Calculated properties

DFT-PBEsol predicts that a (100) slab of Ta-Pd-Cu compound TaPd2Cu in I4/mmm (7.7 Å film) has a surface energy γ of 2.42 J m-2.